Computed values

1. Si₂W (I4/mmm, #139), added Sb atom, having replaced one Si by kick-out, that Si pushed off its site: r2SCAN meta-GGA magnetic moment of Sb 0 μB, relaxation volume 28.9 Å³, shortest Sb-W distance 2.69 Å, shortest Sb-Si distance 2.74 Å